Task: estimate the PBEsol result for Mg4CdHgSn2Se8 (Pm).
Answer: volume 27.6 Å³ per atom